PBEsol predicts that a neutral Ge vacancy in Sc6Ge2PS3 in C2/m, No. 12 (vs. pure elements, 36 atoms/cell) has a formation energy E_f of 1.78 eV.
MS-B86bl gives SrOsO3 in C2/m, No. 12 a DOS within ~0.2 eV of EF of 0.287 states/eV per atom.